Computed values

## Cd1 F6 Pb1(01-15) surface (space group R-3)
DFT (r2SCAN) results
remark: perhaps lowered by a distortion
surface energy γ: 0.40 J/m²

## AuSi2P3 (space group Imm2), (010) surface
DFT (r2SCAN) results
surface energy γ: 0.59 J/m²

## Pd5SnSi (space group P4/mmm), (101) surface
DFT (r2SCAN) results
surface energy γ: 1.54 J/m²

## Ba1 S2 Sn2(01-11) surface (space group P-3m1)
r²SCAN+rVV10 results
surface energy γ: 0.54 J/m²

## Al2 Ge3 Os3(100) surface (space group P-4n2)
DFT (r2SCAN) results
surface energy γ: 2.24 J/m²

## B2 Ta3 W4(131) surface (space group Cmmm)
DFT (r2SCAN) results
surface energy γ: 3.54 J/m²

## Ba4 Pd1 Sb2(100) surface (space group I-42d)
r²SCAN+rVV10 results
remark: may be polar
surface energy γ: 0.73 J/m²

## Li2HfPt2Au (space group P4/mmm), (103) surface
DFT (r2SCAN) results
surface energy γ: 1.29 J/m²

## body-centered cubic Ag3PO4(210) surface
DFT (r2SCAN) results
remark: may be polar
surface energy γ: 0.70 J/m²

## As4 Mn4 Ni3(411) surface (space group P-43m)
DFT (r2SCAN) results
surface energy γ: 1.30 J/m²

## Al1 Ca1 F7 Mn1(011) surface (space group P2/m)
r²SCAN+U results
remark: may be polar
surface energy γ: 0.66 J/m²

## S8 V5(010) surface (space group C2/m)
DFT (r2SCAN) results
surface energy γ: 0.67 J/m²

## KGaAl2SnP4 (space group R3m), (11-23) surface
r²SCAN+rVV10 results
remark: may be polar
surface energy γ: 1.04 J/m²

## double perovskite Sr2AlSbO6(311) surface
DFT (r2SCAN) results
surface energy γ: 1.50 J/m²

## Al1 Ga2 In1 Sb4(110) surface (space group P-42m)
r²SCAN+rVV10 results
surface energy γ: 0.65 J/m²

## B5 Ir3 Mo2(011) surface (space group Imm2)
DFT (r2SCAN) results
surface energy γ: 3.23 J/m²

## Mg1 Sc1 Zn2(111) surface (space group Fm-3m)
DFT (r2SCAN) results
surface energy γ: 1.44 J/m²

## Hf3 La4 O12(2-1-13) surface (space group R-3)
DFT (r2SCAN) results
surface energy γ: 1.30 J/m²

## B4 Mo1(10-12) surface (space group P6_3/mmc)
DFT (r2SCAN) results
surface energy γ: 3.26 J/m²

## Li1 Mg1 Sc1 Se2 Te1(01-15) surface (space group R3m)
DFT (r2SCAN) results
surface energy γ: 0.45 J/m²

## As1 Rb3 Te3(101) surface (space group C2/c)
r²SCAN+rVV10 results
surface energy γ: 0.27 J/m²

## In1 K1 Sb4(10-1) surface (space group C2)
r²SCAN+rVV10 results
surface energy γ: 0.45 J/m²

## Co6NiCuB4 (space group Pm), (10-1) surface
DFT (r2SCAN) results
surface energy γ: 2.67 J/m²

## Co1 N4 Ti6(130) surface (space group Cmcm)
DFT (r2SCAN) results
surface energy γ: 1.87 J/m²

## Al1 Ge2 Li7 P6(-122) surface (space group P1)
DFT (r2SCAN) results
surface energy γ: 0.56 J/m²

## TiRe2Al (space group Fm-3m), (110) surface
DFT (r2SCAN) results
surface energy γ: 2.09 J/m²

## Cr2 Ni1 O7(12-1) surface (space group P2_1)
r²SCAN+U results
surface energy γ: 0.35 J/m²

## Ir1 Li1 Se2(0001) surface (space group P-3m1)
r²SCAN+rVV10 results
remark: may be polar
surface energy γ: 1.14 J/m²

## B4 Cu4 Se7 Te1(20-1) surface (space group P1)
DFT (r2SCAN) results
surface energy γ: 0.32 J/m²

## Ba1 Be2 Ir2(110) surface (space group Fddd)
DFT (r2SCAN) results
surface energy γ: 1.32 J/m²

## C1 V1 W1(111) surface (space group P2_12_12)
DFT (r2SCAN) results
surface energy γ: 3.04 J/m²

## Cs4 O7 Ti2 Tl2(110) surface (space group P2_1/c)
DFT (r2SCAN) results
surface energy γ: 0.27 J/m²